Simulation summary

| compound | symmetry | case | method | remark | formation energy with Fermi level in mid gap [eV] |
|---|---|---|---|---|---|
| BiO3Y | Pnma, No. 62 | Bi_i center, growth conditions giving the lowest defect formation energy | r2SCAN with HSE06 band edges | further charges may be stable | 5.80 |